compound, space group, case, theory, remark, result
tetragonal Ru2Al3, No. 139, "osmium-for-ruthenium substitution, Δμi ≤ 0 and vacancy E_f ≥ 0 as the only bounds on the rich limits, no limits from other compounds", RPBE on r2SCAN geometries, not checked against measurements, dissolution energy of Os from bulk Os (Ru-rich) 0.53 eV; dissolution energy of Os from bulk Os (Al-rich) -1.16 eV
cubic trinickel aluminide, No. 221, "nitrogen trapped by the nickel vacancy, N coordination: 5 Ni, vacancy E_f included, N ref.: NH3 with H2 evolved, Ni ref.: pure element", r2SCAN, "not checked against measurements; run without spin, though r2SCAN would give the crystal moments", solution energy without ZPE correction 1.97 eV; zero-point-corrected energy of solution ΔE_sol 1.57 eV
orthorhombic molybdenum mononitride, No. 62, "carbon trapped by the molybdenum vacancy, C neighboring 1 N, matrix N moved off the regular sites, counting the energy to form the vacancy, diamond as C source, removed Mo sent to its elemental reservoir", PBEsol on rescaled r2SCAN geometries, "not checked against measurements; the defect's cell may have distorted, which slightly raises its energy", solution energy without ZPE correction 4.06 eV
"interstitial Ir impurity in hydrogenated silicon carbonitride dielectric (amorphous SiCN:H, [H] = 21 at.%)", -, "defect charge -1, EF at mid-gap, mean over cells (lowest-energy site in each)", r2SCAN+rVV10 on r2SCAN geometries, not checked against measurements; the glass is a bond-switching model; the guest binds to a flaw of the glass in some cells; the glass settled further in some cells, solution energy with respect to elemental bulk Ir 0.08 eV; solution energy relative to an isolated Ir atom -7.50 eV
orthorhombic titanium disilicide, No. 63, magnesium-for-titanium substitution, optB86b-vdW on r2SCAN geometries, not checked against measurements, solution energy of Mg relative to bulk Mg and bulk Ti 2.84 eV
MgAl2O4 in non-crystalline form, -, "one Ne atom, at the minimum-energy site of one simulation cell, centre 2.46 Å from the closest atom of the guest-free glass, closest contact Ne···O = 2.58 Å", rev-vdW-DF2 on r2SCAN+rVV10 geometries, not checked against measurements; a learned potential made the glass, "ΔE_sol (free gas → dissolved state, negative if exothermic) 0.45 eV"
an extra P atom in amorphous Ti38B25N37, -, "relaxed from the largest voids, mean over sites", PBEsol on r2SCAN geometries, not checked against measurements; a learned potential made the glass, solution energy with respect to elemental bulk P 0.31 eV
cubic titanium monocarbide, No. 225, beryllium-for-carbon substitution, RPBE on r2SCAN geometries, not checked against measurements, "heat of solution of beryllium (references: bulk Be, diamond-phase carbon) 2.63 eV"